Computed values

LDA run on SrPbSe2 (space group No. 123) finished: electron effective mass = 0.12 m_e
PET-MAD-S 1.6 (machine-learned potential) run on epsilon-FeSi-type NiSi, under uniaxial strain of -1.2% in the [001] direction finished: lowest optical phonon at the zone centre (negative if imaginary) = 92.97 cm⁻¹
r2SCAN+D3(BJ) run on TeOF2 (space group No. 1) finished: lowest optical phonon at the zone centre (negative if imaginary) = 127.7 cm⁻¹
SevenNet-0 (machine-learned potential) run on KAlC2O6 (space group No. 148) finished: elastic constant C44 = 16.40 GPa, Poisson's ratio (Hill average) = 0.263, longitudinal speed of sound in a polycrystal = 6.217 km/s, transverse speed of sound in a polycrystal = 3.525 km/s, elastic Debye temperature = 512.1 K
r2SCAN-L run on Zr3MoC2N2 (space group No. 187) finished: formation energy = -1.15 eV/atom
rVV10 run on HRhSe2 (space group No. 31) (remark: without LO-TO splitting) finished: highest zone-center phonon = 2178 cm-1
HSE06 run on Cu2SnGeP4 (space group No. 82) finished: volume = 19.9 Å³/atom
PBEsol run on Al2NP (space group P-4m2), -1.6% uniaxial strain along [100] (remark: doubtful) finished: electron-phonon coupling constant λ = 0.226, electrons' mean free path at 300 K = 20.79 nm
HSE06+D3(BJ) run on Ti2S3Te (space group P3m1) finished: bulk modulus = 48 GPa
PBEsol run on NaLiCdO2 (space group No. 12), +2.25% biaxial strain in (001), no Poisson relaxation finished: lowest optical phonon at the zone centre (negative if imaginary) = 49.59 cm⁻¹
PBEsol run on CdMg4S2Se3 (space group Imm2) finished: electron effective mass = 0.19 m_e
PBEsol run on tetragonal YNbO4 (space group No. 88), under uniaxial strain of +1.5% in the [001] direction finished: lowest optical phonon at the zone centre (negative if imaginary) = 97.20 cm⁻¹, mean electronic relative permittivity = 4.824, long-wavelength refractive index (mean over directions) = 2.196, birefringence (extraordinary less ordinary index) = -0.060
OFR2 run on hexagonal perovskite BaNiO3, under uniaxial strain of -3% in the [0001] direction finished: energy relative to the unstrained cell = 9.601 meV/atom, uniaxial stress, positive in tension = -7.890 GPa
GFN1-xTB (tight binding) run on ordered Ga0.2Al0.8As (space group No. 82) (remark: without LO-TO splitting) finished: highest zone-center phonon = 341 cm-1
PBEsol run on Sn3Se2Te (space group No. 11) finished: lowest optical phonon at the zone centre (negative if imaginary) = 28.95 cm⁻¹
PBEsol+DMFT run on RhCo2Al3 (space group No. 123) finished: calculated band gap = 0.00 eV